Task: estimate the LAK result for SrAuSi3 (I4mm) (r2SCAN-optimized geometry).
Answer: product ρλ of resistivity and mean free path (constant mean free path, along a) 13.9 ×10⁻¹⁶ Ω m², product ρλ of resistivity and mean free path (constant mean free path, along c) 54.6 ×10⁻¹⁶ Ω m² and product ρλ of resistivity and mean free path (constant mean free path, from the conductivity's mean over directions) 18.4 ×10⁻¹⁶ Ω m²

Task: estimate the LAK with a full core hole on r2SCAN geometries result for an O atom (neighbours Ga at 1.86 Å (which has 4 O), Zn at 1.98 Å (4 O), Zn at 2.24 Å (4 O), In at 2.25 Å (5 O); 2.43 Å from the defect) at an O vacancy (charge +2; the missing O was bonded to 2 In, 1 Ga and 1 Zn; nearest metals Ga at 2.1 Å, In at 2.4 Å, Zn at 2.6 Å, In at 2.8 Å and Zn at 3.2 Å) in InGaZnO4 (amorphous) (1 eV smearing, energy calibration from the experimental ZnO peak position) (remark: such values missed their lab check; a learned potential made the glass; includes a lasting rearrangement of the glass).
Answer: onset of the O K-edge absorption (where the cross-section reaches 0.25 Mb) 531.89 eV, centroid of the O K-edge absorption (over 528 to 548 eV) 538.20 eV, peak energy of the O K-edge absorption (1st of 3 peaks) 534.6 eV, peak energy of the O K-edge absorption (2nd of 3 peaks) 540.9 eV and peak energy of the O K-edge absorption (3rd of 3 peaks) 544.5 eV

Q: What does unimolecular rate theory on ωB97M(2)//PBE0-D3(BJ) give for gaseous CH3CHCHN(CH3)CH3 (10 Pa in N2 carrier gas at 100 Pa) (remark: the same calculation in ωB97M-V missed its lab check on main-group rates; faster routes may be missing)?
A: The log10 of an upper bound on the total one-step unimolecular decomposition rate in s⁻¹ (100 °C) is -20.6, the log10 of an upper bound on the total one-step unimolecular decomposition rate in s⁻¹ (200 °C) is -12.3, the log10 of an upper bound on the total one-step unimolecular decomposition rate in s⁻¹ (300 °C) is -6.8, the log10 of an upper bound on the total one-step unimolecular decomposition rate in s⁻¹ (400 °C) is -3.0 and the temperature at which an upper bound on the total one-step unimolecular decomposition rate reaches 0.01 s⁻¹ is 435 °C.

Q: What does HSE06 hybrid DFT give for Mn on In's site in bixbyite In2O3 (Ia-3) (charge 0, spin 2, on the In site with 6 O at a mean 2.19 Å, about C2 symmetry, nucleus: In with 6 O at 2.16 to 2.24 Å, 3.75 Å from the atom with the most spin, mean of 2 alike) (remark: the isotropic part lacks core polarization)?
A: The principal ¹¹⁵In hyperfine value (smallest in size) is 10.0 MHz, the principal ¹¹⁵In hyperfine value (middle in size) is 10.0 MHz and the principal ¹¹⁵In hyperfine value (largest in size) is 11.6 MHz.

Task: estimate the LC-ωPBE-D3(BJ)/SMD//B3LYP-D4 result for the aqueous-phase hydrolysis of the In-As linkage by water in the In(OH)2(H2O)-AsH2 cluster representing InAs (hydrolysis in pure water, 3 additional explicit water molecules) (remark: this method missed its lab check; includes the metal's uptake of water; the metal may hold too few waters).
Answer: Gibbs energy of the reactant complex relative to the separated reactants (25 °C) 2.8 kJ/mol, Gibbs energy of the first transition state relative to the separated reactants (H transfer, 25 °C) 79.5 kJ/mol, Gibbs energy of the intermediate relative to the separated reactants (with the bond whole and no new group other than water on the metal, 25 °C) 30.6 kJ/mol, Gibbs energy of the second transition state relative to the separated reactants (In-As breaks, 25 °C) 45.9 kJ/mol and Gibbs energy of the product complex relative to the separated reactants (25 °C) 37.8 kJ/mol

Q: What does optB86b-vdW on r2SCAN geometries give for W impurity in titanium diboride (TiB2) (P6/mmm) (element-rich limits at μ_i = μ_i(pure element) or where a vacancy formation energy reaches zero, other compounds neglected) (remark: the same calculation in r2SCAN missed its lab check; may not be converged with the cell's size; this route is in doubt)?
A: The equilibrium activation energy of diffusion by Ti vacancies, from its most stable site (Ti-rich) is 12.31 eV and the equilibrium activation energy of diffusion by Ti vacancies, from its most stable site (B-rich) is 9.02 eV.

Task: estimate the RPBE on rescaled r2SCAN geometries (VASP) result for interstitial hydrogen at an intrinsic stacking fault on the (111) plane of gold (Au) (Fm-3m) (vs. its ground-state site in the bulk crystal) (remark: not checked against measurements).
Answer: site energy (3.0 Å from the fault's middle, beside 4 Au) -0.028 eV

Task: estimate the HSE06 on r2SCAN geometries result for an In atom (bonded to 5 O; 3.91 Å from the defect) at an O vacancy holding one H (charge +1; as H on metal; the missing O was bonded to 1 In and 2 Ga; nearest metals Ga at 2.1 Å, Ga at 2.5 Å, In at 3.1 Å, Ga at 3.2 Å and Ga at 3.6 Å) in a-In-Ga-O (cation ratio In:Ga = 2:1) (remark: such values missed their lab check, which had only other elements; a learned potential made the glass).
Answer: quadrupole coupling C_Q of ¹¹⁵In 226 MHz

Task: estimate the HSE06 hybrid DFT result for a vacancy of O next to a vacancy of Zr in ZrSiO4 (I41/amd) (in its lowest form at each charge) (remark: not checked against measurements).
Answer: lowest principal value of the elastic dipole (positive if it expands the crystal) (charge 0) -3.7 eV, middle principal value of the elastic dipole (positive if it expands the crystal) (charge 0) 11.1 eV and highest principal value of the elastic dipole (positive if it expands the crystal) (charge 0) 22.6 eV

Task: estimate the HSE06+rVV10 on r2SCAN+rVV10 geometries result for one Hf atom on free-standing single-layer 1T-PtSe2 with one Pt atom removed (adatom arriving from the upper side, at its relaxed position, 47-atom periodic layer).
Answer: highest filled level relative to the vacuum (on the atom's side) -6.01 eV and lowest empty level relative to the vacuum (on the atom's side) -4.28 eV

Q: What does DD-r2SCAN give for the V_O-V_O complex in β-gallium(III) oxide (3-fold Ga-coordinated O site (mean distance 1.91 Å) and 3-fold Ga-coordinated O site (mean distance 1.87 Å), total magnetic moment 1 μB for q = +3 and 0 μB for q = +2, metastable configuration for q = +3) (remark: one charge is never the lowest (negative U); the pair isn't bound at some charges)?
A: The transition level above valence band (+3/+2) is 1.57 eV and the transition level below conduction band (+3/+2) is 3.97 eV.

Q: What does dielectric-dependent range-separated hybrid r2SCAN give for an adatom of B on free-standing monolayer 2H-WS2?
A: The highest stable charge is 1 e and the lowest stable charge is -1 e.

Q: What does LAK on r2SCAN geometries give for an In atom (bonded to 5 O; 3.33 Å from the defect) at an O vacancy holding one H (charge +1; as H on metal; the missing O was bonded to 2 Ga and 1 Zn; nearest metals Ga at 1.8 Å, Zn at 2.1 Å, Ga at 2.3 Å, Zn at 2.9 Å and In at 3.2 Å) in amorphous In-Ga-Zn oxide (In:Ga:Zn = 2:1:2) (remark: such values missed their lab check, which had only other elements; a learned potential made the glass)?
A: The quadrupole coupling C_Q of ¹¹⁵In is -168 MHz.

Task: estimate the PBE0-D3(BJ)//ωB97X-D3(BJ) result for the fragmentation of gaseous Ni(NH2) into Ni⁻ and NH2 upon electron attachment (remark: not checked against measurements; the double hybrid and the other functionals disagree).
Answer: thermochemical threshold energy at 0 K 1.64 eV

Q: What does scalar-relativistic r2SCAN give for the Ar–Se pair (neutral atoms, isolated) (lowest-energy electronic solution found)?
A: The energy of the next electron configuration found above the lowest (0.8 Å apart) is 0.24 eV, the energy of the next electron configuration found above the lowest (2.2 Å apart) is 0.48 eV, the energy of the next electron configuration found above the lowest (2.4 Å apart) is 0.34 eV, the energy of the next electron configuration found above the lowest (2.6 Å apart) is 0.78 eV, the energy of the next electron configuration found above the lowest (2.8 Å apart) is 0.46 eV and the energy of the next electron configuration found above the lowest (3 Å apart) is 0.27 eV.

Q: What does rev-vdW-DF2 give for SiH4 adsorbed on Si-terminated MnP-type RhSi(011) (axes b < a < c)?
A: The zero-point energy change on adsorption is 0.02 eV, the net Bader charge on the adsorbate is 0.03 e, the work function change on adsorption (one adsorbate per 1.58 nm²) is 0.03 eV and the highest harmonic wavenumber of the adsorbate is 2124 cm-1.